Compound & System & Method & Remark & Initial-state O 1s binding-energy shift (relative to its element's mean in the defect-free film) [eV] & Initial-state O 1s binding-energy shift (relative to the same atom without the defect) [eV] \\
\hline
amorphous InGaZnO4 of low density (5.53 g/cm³) & O atom (bonded to 1 In and 3 Zn; 3.34 Å from the defect) at an O vacancy (charge +2; the missing O was bonded to 2 In and 1 Zn; nearest metals In at 2.2 Å, In at 2.4 Å, Zn at 2.6 Å, Zn at 3.7 Å and Zn at 3.7 Å) & r2SCAN meta-GGA & not checked against measurements; a learned potential made the glass; without the cell's charged background, about 0.2 eV higher per unit of positive charge; with the core hole its sign may differ & 0.23 & 0.11 \\
amorphous In-Ga-Zn oxide (In:Ga:Zn = 1:1:2) & O atom (bonded to 1 Ga and 2 Zn; 2.46 Å from the defect) at interstitial H (charge -1; as H on metal; nearest metals Zn at 1.7 Å, Zn at 1.9 Å, In at 2.2 Å, Zn at 2.7 Å and Ga at 3.5 Å) & r2SCAN meta-GGA & not checked against measurements; a learned potential made the glass; usually not the lowest form at this charge; without the cell's charged background, about 0.2 eV higher per unit of positive charge; with the core hole its sign may differ & -0.29 & -0.18 \\
amorphous 2:1:1 indium-gallium-zinc oxide & O atom (bonded to 3 In and 1 Ga; 2.78 Å from the defect) at an O vacancy (charge +2; the missing O was bonded to 2 In and 2 Zn; nearest metals Zn at 2.2 Å, Zn at 2.4 Å, In at 2.5 Å, In at 2.7 Å and Ga at 2.9 Å) & r2SCAN meta-GGA & not checked against measurements; a learned potential made the glass; includes a lasting rearrangement of the glass; without the cell's charged background, about 0.2 eV higher per unit of positive charge; with the core hole its sign may differ & 0.22 & 0.38 \\
amorphous 1:3:2 indium-gallium-zinc oxide & O atom (bonded to 1 In, 1 Ga and 2 Zn; 2.98 Å from the defect) at interstitial H (charge -1; as H on metal; nearest metals Zn at 1.6 Å, Ga at 2.2 Å, Zn at 2.7 Å, Ga at 2.9 Å and In at 3.0 Å) & r2SCAN meta-GGA & not checked against measurements; a learned potential made the glass; usually not the lowest form at this charge; without the cell's charged background, about 0.2 eV higher per unit of positive charge; with the core hole its sign may differ & -0.29 & 0.13 \\
a-GaZnO (Ga:Zn = 2:1) & O atom (bonded to 1 Ga and 3 Zn; 3.97 Å from the defect) at interstitial H (charge -1; as a hydroxyl; nearest metals Zn at 2.4 Å, Zn at 2.5 Å, Zn at 2.6 Å, Zn at 2.8 Å and Ga at 2.8 Å) & r2SCAN meta-GGA & not checked against measurements; a learned potential made the glass; metals trap two of the electrons, and in HSE06 such forms are almost never as stable as charge +1; includes a lasting rearrangement of the glass; without the cell's charged background, about 0.2 eV higher per unit of positive charge; with the core hole its sign may differ & -0.86 & -0.13 \\
amorphous In-Ga-Zn oxide (In:Ga:Zn = 1:3:6) & O atom (bonded to 1 In, 1 Ga and 1 Zn; 2.90 Å from the defect) at an O vacancy (charge 0; the missing O was bonded to 1 Ga and 3 Zn; nearest metals Zn at 1.5 Å, Ga at 1.5 Å, Zn at 2.0 Å, Zn at 2.3 Å and Zn at 3.4 Å) & r2SCAN meta-GGA & not checked against measurements; a learned potential made the glass; with the core hole its sign may differ & 0.12 & -0.10 \\
amorphous 5:1:3 indium-gallium-zinc oxide & O atom (neighbours Ga at 1.83 Å (which has 5 O), In at 2.10 Å (5 O), In at 2.16 Å (4 O); 3.34 Å from the defect) at an O vacancy (charge 0; the missing O was bonded to 3 In and 1 Zn; nearest metals In at 1.7 Å, In at 1.8 Å, In at 2.7 Å, Zn at 2.7 Å and In at 3.6 Å) & r2SCAN meta-GGA & not checked against measurements; a learned potential made the glass; with the core hole its sign may differ & -0.33 & -0.22 \\